DFT results

## zinc-blende ZnS (F-43m), O incorporated on the S sublattice
DD-RSH-CAM results
shortest O–Zn separation, defect charge 0: 2.05 angstrom
off-centre displacement of the O atom at charge 0: 0.00 angstrom